Within r²SCAN, Ce4La2O11 (C2/m) is found to have a total magnetic moment per atom of 0.00 μ_B/atom.
bismuth arsenate (I4_1/amd) was studied in r2SCAN+rVV10, where its total magnetic moment per atom equals 0.00 μ_B/atom.